Calculated properties

At the HSE level, the Na2PtS2 (100) surface (No. 36) (5.3 Å film) (remark: doubtful: the k-mesh, or the interpolation on it, may be too coarse) shows a conduction band minimum below the vacuum level of 4.4 eV.

According to r²SCAN, the neutral nitrogen vacancy (next to 1 Al and 5 Sc) in Sc4In3AlN8 (No. 6) (32-atom cell) has a mean outward relaxation of the nearest neighbours around the defect of 0.065 angstrom and a maximum change in position of a host atom of 0.116 angstrom.

At the HSE level, the (110) surface of CuSnSb2 (I-42d) (4.3 Å film) (remark: doubtful: it includes the strain energy of another functional's geometry) shows a surface energy γ of 0.4 J m⁻².

At the HSEsol level, Mg4La2PtLi (No. 6) shows a DOS near E_F (about ±0.4 eV) of 0.510 states/eV per atom.

At the DFT-LDA level, the Ga2AlAs3 (10-10) surface (No. 157) (18.0 Å film) shows a conduction band minimum below the vacuum level of 4.2 eV.

According to HISS, the (101) surface of Ta4CoAl (P4/mcc) (7.8 Å film) has a calculated electronic band gap of 0.0 eV.

According to GGA-PBEsol, Ba2GeAs2 (No. 14) has a strong optical absorption onset E_onset at 10 μm⁻¹ of 1.227 eV, a 589 nm reflectivity of 39.28 %, a n at 589 nm of 3.534, a k (589 nm) of 1.650, a n at 193 nm of 1.212 and a k (193 nm) of 1.968.

At the SevenNet-0 (machine-learned potential) level, Sc4FeAl3 (No. 123) shows a V/N of 19 Å^3/atom.

At the GGA-PBEsol level, In2GaAl2As5 (No. 44) shows a directional harmonic mean hole mass ⟨1/m_h*⟩⁻¹ of 0.102 m0, a Hill shear modulus of 33.93 GPa, a VRH Young's modulus of 86.60 GPa, a Poisson's ratio (Voigt–Reuss–Hill average) of 0.276 and a hardness (Vickers, empirical estimate) of 5.123 GPa.

According to GGA-PBEsol, the ZrTa2N (100) surface (No. 129) (8.2 Å film) has a DOS near E_F (about ±0.2 eV) of 0.793 states/eV per atom.

At the r²SCAN level, a substitutional thallium impurity at the cadmium site in AgCuCdSiS4 (No. 82) (1 in 4) shows an energy of substitution of 1.3 eV.

At the r²SCAN level, the FrNaH2 (100) surface (No. 129) (9.0 Å film) shows a surface energy γ of 0.2 J m⁻².

According to r2SCAN+SOC, the neutral zirconium vacancy (next to 2 Ge and 2 Si) in Zr3GeSi (No. 12) (30-atom cell) has a DOS near E_F (about ±0.4 eV) of 0.649 states/eV per atom.

According to HSE, Sn4PSe3 (No. 139) has a DOS near E_F (about ±0.2 eV) of 0.340 states/eV per atom.

At the MACE-MPA-0 (machine-learned potential) level, Sc4ZrRu5 (No. 123) shows an E_form of -0.6 eV per atom.

According to r²SCAN, a substitutional phosphorus impurity at the sulfur site (site 2 of 2) in MnCr2GeS6 (No. 146) (1 in 18) has a DOS near E_F (about ±0.4 eV) of 0.233 states/eV per atom, a spin polarization near the Fermi level of 48.19 %, a total magnetic moment per cell of 31.84 Bohr magnetons and a highest spin moment of any atom of 4.323 Bohr magnetons.

According to PBEsol+DMFT, the VCo3 (311) surface (No. 221) (4.2 Å film) has a largest lasting magnetic moment of any d shell in the paramagnetic regime of 0.578 Bohr magnetons, a largest instantaneous d-electron local moment of 1.960 Bohr magnetons and a quasiparticle mass enhancement 1/Z of 1.768.

According to GGA-PBEsol, a neutral N vacancy (site 1 of 6) in Sc3In2GaN6 (Amm2) (24-atom cell) has a mean outward relaxation of the nearest neighbours around the defect of -0.003 angstrom and a maximum change in position of a host atom of 0.245 angstrom.

At the r²SCAN level, the Sc2ZrO (100) surface (No. 65) (4.8 Å film) shows a WF of 3.5 eV.

According to r2SCAN+SOC, the In2GeSTe2 (110) surface (No. 107) (5.9 Å film) (remark: doubtful) has a DOS near E_F (about ±0.2 eV) of 0.352 states/eV per atom.

At the DFT-LDA level, Cs2IrOCl5 (No. 63) shows a highest spin moment of any atom of 0.942 Bohr magnetons.

At the SOGGA level, the NbAu4 (101) surface (No. 139) (8.6 Å film) shows a DOS near E_F (about ±0.2 eV) of 0.532 states/eV per atom.

According to r²SCAN, the (110) surface of Ba3O2 (I41md) (5.5 Å film) has an average nearest-neighbour interatomic distance of 2.374 angstrom, a separation of the film's two opposite outermost atomic planes of 4.712 angstrom and a shortest interatomic distance of 2.314 angstrom.

At the GGA-PBEsol level, Cs3RbAg2PAs (No. 6) shows an E_form of -0.3 eV per atom.

According to r²SCAN, Hf5Se4 (No. 87) has a V/N of 21 Å^3/atom.

According to DFT-LDA, Ca4PdAg (No. 124) has a DOS near E_F (about ±0.4 eV) of 0.759 states/eV per atom.

According to r²SCAN, Hf2Zr2C3O (R-3m) has an a-axis length of 3.294 angstrom and a lattice constant c of 32.16 angstrom.

According to HSE, Sc8Ni6InSn (P2/m) has a DOS near E_F (about ±0.4 eV) of 0.482 states/eV per atom and an ω_max(Γ) of the simulation cell of 262.2 1/cm.

According to GGA-PBEsol, Ta substituting for Y (14-fold site) in Y5Ir3 (P63/mcm) (1 in 20) has an energy of substitution of 0.8 eV.

At the GGA-PBEsol level, a substitutional yttrium impurity at the Cm site in CmO2 (No. 225) (1 in 8) shows a total magnetic moment per cell of 41 Bohr magnetons and a highest spin moment of any atom of 5.619 Bohr magnetons.

At the HSE level, a (100)-oriented film of Mg2Ru2Sn (about 10 Å thick (on the ordered crystal's own axes), with Ag for the outermost Mg) (remark: doubtful: the cells may be in different spin or electronic states, so their differences needn't come from the stated change) shows a magnetic moment of 0.4 Bohr magnetons per atom.

At the r2SCAN-L level, HfTiSe2Te2 (No. 8) shows a DOS near E_F (about ±0.2 eV) of 0.235 states/eV per atom.